According to r²SCAN, an interstitial carbon atom in baddeleyite-type HfO2 (M_tot = 0 μ_B at q = 0, M_tot = 1 μ_B at q = -1, metastable state at q = -1) (remark: a lower electronic state was found; one charge is never the lowest (negative U); from an extrapolated curve; such barriers missed their lab check, and real ones can be far lower) has a classical activation energy for electron capture at charge 0, from the CC diagram of 0.07 eV and a Marcus barrier for conduction-band electron capture by the 0 charge state of 0.08 eV.
According to ωB97M-V/SMD//B3LYP-D4, the first transition state in the aqueous cleavage of the Ge-Ge bond of GeH(GeH3)F-GeH3 (a cluster model of germanium) by HF (3 further explicit waters, etchant at 1 mol/L, associative path; at this point: Ge-F forms and 2 H transfers) has a bond order (Wiberg) of the Ge–Ge linkage to the departing fragment of 0.97, an IAO atomic charge at the Ge centre of 0.63 e, a q_IAO(leaving Ge) of 0.27 e and a Wiberg index for the partially formed Ge-F bond of 0.18.
At the RPBE on r2SCAN geometries level, Li on Ti's site in TiSi2 in Fddd (rich limits set by the pure elements or spontaneous vacancies, ignoring other compounds) (remark: not checked against measurements) shows an E_sol(Li), Ti-rich, μ_Li = E_bulk(Li) of 2.58 eV and an E_sol(Li), Si-rich, μ_Li = E_bulk(Li) of 1.03 eV.
According to r2SCAN+rVV10//rev-vdW-DF2, the elementary step AlI3* + * → AlI2* + I* on Mo(111) (remark: this method puts whole depositions too far uphill) has an energy change of the surface reaction, each species adsorbed on its own of -0.71 eV.